First-principles data

Formula & Symmetry & Functional & Remark & Energy relative to the Cmc21 order with 44% unlike pairs [meV/atom] \\
\hline
Ga2AlP3 & Cm & RPBE & doubtful: it includes the strain energy of another functional's geometry & -0.092 \\